DFT results

Q: What does B3LYP-D4/C-PCM give for the second TS in the aqueous Al-N bond-breaking reaction between HF and the AlCl2(H2O)-NH2 cluster model of AlN (3 further explicit waters, etchant at 1 mol/L, a path on which the metal first binds the new group; at this point: Al-N breaks and H transfer)?
A: The internuclear distance of the scissile Al–N bond to the leaving group is 2.868 Å and the imaginary frequency magnitude is 170 1/cm.